Simulation summary

Q: What does r2SCAN on r2SCAN+rVV10 geometries give for an N atom (bonded to 2 C and Hf, and to Hf of the surface) of intact adsorbed Hf(NEtMe)4 on hydroxylated monoclinic HfO2(-111), with 2.3 terminal OH, 2.3 bridging OH and 2.3 H2O per nm² (coverage 0.76 per nm²) (remark: at best metastable, as a reacted form is lower; a bond of the surface opens)?
A: The initial-state Bader charge of N (no core hole) is -1.26 e, the Bader charge on core-ionised N, counting the hole's positive charge is -1.19 e and the increase in the adsorbate's Bader electron population with the core hole (an overestimate of the charge transfer) is 0.17.